DFT results

Q: What does r²SCAN+U give for Rb2NiPt2O6 (C2/m)?
A: The net magnetization is 0.2 μB/atom.

Q: What does r²SCAN+rVV10 give for C10H12CoN2O8S2 (C2/c)?
A: The cell volume per atom is 10 Å³/atom.

Q: What does r²SCAN+rVV10 give for Ba3Pd4Sb4 (Pmmm)?
A: The mean imaginary dielectric constant ε₂ due to interband transitions at wavelengths of 800 to 2500 nm is 13.

Task: estimate the r²SCAN+rVV10 shifted to the HSE06 gap result for AlOCl (Pca2_1).
Answer: direct absorption edge (α = 1 μm⁻¹) 5.83 eV, calculated E_onset − Eg 0.21 eV, direct absorption edge (α = 10 μm⁻¹) 7.68 eV, direct optical absorption coefficient α at λ = 589 nm 0.00 per μm and limiting efficiency of a 0.5-micrometre-thick solar cell based on the direct absorption spectrum 0.0 %

Task: estimate the r2SCAN result for CaCoIrSi2 (I-4m2) (remark: metallic, and in good metals electrons carry most of the heat).
Answer: electronic part of the thermal conductivity at 300 K derived from the electrical resistivity via the W–F law 62 W m-1 K-1, Pugh's ductility index (B/G) 1.47, longitudinal speed of sound 5.94 km s⁻¹, shear-wave speed cs 3.55 km s⁻¹, mean acoustic wave velocity 3.93 km s⁻¹, Debye temperature 466 K and lower limit of lattice thermal conductivity 1.2 W m-1 K-1

Task: estimate the r2SCAN result for Nb2FeSi3 (P6_3/mmc).
Answer: mean net atomic charge of Nb from Bader analysis 0.88 e, mean net atomic charge of Fe from Bader analysis -0.62 e and mean net atomic charge of Si from Bader analysis -0.38 e

Q: What does r2SCAN give for Rh5IrPt6 (Immm)?
A: The worst-axis resistivity scaling figure of merit ρ0 × λ is 4.54 ×10⁻¹⁶ Ω m².

Q: What does r²SCAN+rVV10 shifted to the HSE06 gap give for Sr2SnTe2S2 (P2_1/m)?
A: The refractive index along the b axis at 589 nm is 2.58, the refractive index at 589 nm normal to the bc plane is 2.73 and the refractive index nc at 589 nm is 4.56.